DFT-r2SCAN predicts that Sr2YInS5 (space group Cmc21) (remark: signs depend on the cell's orientation) has a SHG coefficient d<sub>31</sub> of -8.31 pm/V, a SHG coefficient d<sub>33</sub> of 3.60 pm/V and a SHG coefficient d<sub>32</sub> of 0.23 pm/V.